[DFT-r2SCAN] Tm3Ni6Si2 (110) (Im-3m, #229): energy of oxygen adsorption with the regularized-restored SCAN (r²SCAN) functional = -3.89 eV, energy of carbon adsorption with the regularized-restored SCAN (r²SCAN) functional = 1.19 eV, carbon adsorption energy minus oxygen adsorption energy with the r2SCAN meta-GGA functional = 5.07 eV
[DFT-r2SCAN] ZrTi2Ga4 (101) (I4/mmm, #139), slab: large: energy of oxygen adsorption with the regularized-restored SCAN (r²SCAN) functional = -1.70 eV
[DFT-r2SCAN] Fe8Ir (11-20) (R-3, #148), slab: large: energy of oxygen adsorption with the regularized-restored SCAN (r²SCAN) functional = -0.83 eV
[DFT-r2SCAN] Zr5C3N2 (10-110) (R-3m, #166): energy of oxygen adsorption with the regularized-restored SCAN (r²SCAN) functional = -0.31 eV
[DFT-r2SCAN] CoIr (112) (I41/amd, #141), slab: large: energy of oxygen adsorption with the regularized-restored SCAN (r²SCAN) functional = 0.18 eV, energy of adsorption of CO (r²SCAN meta-GGA) = -2.25 eV, r2SCAN adsorption energy of O relative to that of CO = 2.434 eV
[DFT-r2SCAN] B2 ZrCo (110) (Pm-3m, #221): energy of oxygen adsorption with the regularized-restored SCAN (r²SCAN) functional = -2.74 eV, energy of carbon adsorption with the regularized-restored SCAN (r²SCAN) functional = 0.59 eV, carbon adsorption energy minus oxygen adsorption energy with the r2SCAN meta-GGA functional = 3.327 eV
[DFT-r2SCAN] inverse Heusler Mn2CoSi (F-43m), (110) surface: energy of oxygen adsorption with the regularized-restored SCAN (r²SCAN) functional = -1.233 eV
[DFT-r2SCAN] Fe7Co4Ga (001) (C2/m, #12), slab: large: energy of oxygen adsorption with the regularized-restored SCAN (r²SCAN) functional = -0.834 eV
[DFT-r2SCAN] Fe2Ga3 (11-20) (P-3m1, #164): energy of oxygen adsorption with the regularized-restored SCAN (r²SCAN) functional = -0.284 eV
[DFT-r2SCAN] lautite (CuAsS) (Pnma), (201) surface, slab: large: energy of oxygen adsorption with the regularized-restored SCAN (r²SCAN) functional = 0.597 eV
[DFT-r2SCAN] Co9Ge4B2 (110) (I-42m, #121): energy of oxygen adsorption with the regularized-restored SCAN (r²SCAN) functional = -0.24 eV
[DFT-r2SCAN] Zr2S3 (10-1) (C2/m, #12): energy of oxygen adsorption with the regularized-restored SCAN (r²SCAN) functional = -0.51 eV, energy of adsorption of OH (r²SCAN meta-GGA) = -1.03 eV, r2SCAN adsorption energy of O relative to that of OH = 0.52 eV
[DFT-r2SCAN] Ba3CoIr2O9 (P63/mmc), (10-10) surface: energy of oxygen adsorption with the regularized-restored SCAN (r²SCAN) functional = 1.69 eV
[DFT-r2SCAN] CdMn7O12 (110) (Im-3, #204): energy of oxygen adsorption with the regularized-restored SCAN (r²SCAN) functional = 1.464 eV, energy of adsorption of OOH (r²SCAN meta-GGA) = 3.12 eV, r2SCAN adsorption energy of O relative to that of OOH = -1.65 eV